First-principles data

formula, space group, case, functional, remark, final N_vac(Ge), "number of displaced atoms remaining (interstitial, off-site or antisite)", like-atom replacement count, distance between the initial and final positions of the primary knock-on atom (PKA) [Å]
cubic germanium, "Fd-3m, No. 227", "Ge primary knock-on atom (PKA), 144-atom simulation box at 0 K, one trajectory at recoil energy 27.1 eV, 4 bonded Ge neighbours, knock-on along [0.69 1 -0.38] at 54° to the direction towards one of them, Ge atom 4.5 Å forward along the recoil axis and 1.3 Å off it", r2SCAN molecular dynamics, "may depend on the cell's size, as an interstitial ended nearer an image of its vacancy", 1, 1, 4, 7.2